First-principles data

indium nitride(110) slab (F4̄3m, no. 216), 10.6 Å film by PBE (remark: doubtful: it includes the strain energy of another functional's geometry) => surface energy 1.29 J/m²
HfS₄Sn(110) slab (Imma, no. 74), 5.1 Å film by PET-OMAD-S (machine-learned potential) => surface energy 0.44 J/m²
Al₄W(110) slab (I4/m, no. 87), 9.3 Å film by PBE => surface energy 1.59 J/m²
θ-alumina(100) slab (C2/m, no. 12), 5.7 Å film by rigid-ion Morse (force field) => surface energy 1.70 J/m² [experimental value: Al2O3 (phase not stated): mean surface energy = 0.905 J/m² (face)]
HfZrSi4 (Pmma), (100) surface, 5.5 Å film by PET-MAD-S 1.6 (machine-learned potential) => surface energy 1.81 J/m²
AlN₅Sc₄(100) slab (C2/m, no. 12), 18.0 Å film by PET-OMAD-S (machine-learned potential) => surface energy 3.42 J/m²
AgAl₃Cu₂(100) slab (C2, no. 5), 4.5 Å film by r2SCAN (remark: doubtful: it includes the strain energy of another functional's geometry) => surface energy 0.68 J/m²
NiCuAl (F-43m), (110) surface, 3.9 Å film by PBE => surface energy 1.23 J/m²
AsGaInP(112̄0) slab (P3m1, no. 156), 6.2 Å film by PET-MAD-S 1.6 (machine-learned potential) => surface energy 0.65 J/m²
Pb₅Se₃Te₂(100) slab (C2/m, no. 12), 12.7 Å film by PBE (remark: doubtful: it includes the strain energy of another functional's geometry) => surface energy 0.28 J/m²
aluminum arsenide(110) slab, 4.0 Å film by r2SCAN => surface energy 0.69 J/m²
N₂TaW(112̄0) slab (P6̄m2, no. 187), 8.7 Å film by PBE => surface energy 2.04 J/m²
Pd (Fm-3m), (111) surface, 6.8 Å film by r2SCAN => surface energy 1.54 J/m² [experimental value: Pd (fcc, Fm-3m): mean surface energy = 2.1 J/m²]
LaPd₂Sb₂(100) slab (P4/nmm, no. 129), 7.1 Å film by PBE => surface energy 0.76 J/m²
SeTe₄Zn₅(100) slab (Imm2, no. 44), 6.4 Å film by PBE+D3 (remark: doubtful: it includes the strain energy of another functional's geometry) => surface energy 0.53 J/m²
HfMoN2 (P-6m2), (11-20) surface, 3.6 Å film by r2SCAN => surface energy 1.59 J/m²
PtSiZr(001) slab (Pnma, no. 62), 3.8 Å film by MACE-MPA-0+D3(BJ) (machine-learned potential) => surface energy 2.71 J/m²
AuGeY(112̄0) slab (P6₃mc, no. 186), 6.7 Å film by PET-OMAD-S (machine-learned potential) => surface energy 1.33 J/m²
PdSi₂Ti(010) slab (P2₁/m, no. 11), 3.5 Å film by PBEsol => surface energy 1.58 J/m²
MoC (F-43m), (110) surface, 11.5 Å film by PBEsol => surface energy 2.00 J/m²
Cu₂GaSr(112̄0) slab (R3̄m, no. 166), 6.4 Å film by r2SCAN (remark: doubtful: it includes the strain energy of another functional's geometry) => surface energy 1.04 J/m²
Ga₄InSb₅(112̄0) slab (R3m, no. 160), 6.6 Å film by RPBE (remark: doubtful: it includes the strain energy of another functional's geometry) => surface energy 0.34 J/m²
lithium iron arsenide(100) slab (P4/nmm, no. 129), 3.8 Å film by r2SCAN (remark: doubtful: it includes the strain energy of another functional's geometry) => surface energy 0.86 J/m²
potassium chloride(001) slab, 6.2 Å film by r2SCAN (remark: doubtful: it includes the strain energy of another functional's geometry) => surface energy 0.15 J/m² [experimental value: surface energy = 0.11 J/m² ((001) face, extrapolated to 0 K, cleavage or contact angle)]